Computed values

fluorinated m-HfO2(-111) slab with F coverage of 18.3 nm⁻², one impact of a neutral 50 eV Ar atom, incident along the normal, aimed at a point 0.1 Å from the middle of the widest gap between the top atoms, on a line that passes 1.73 Å from F 1.0 Å above the top and 1.85 Å from F 0.3 Å above the top, slab at 0 K
functional: r2SCAN molecular dynamics
remark: one trajectory, not a mean
maximum F recoil energy in the slab: 8.35 eV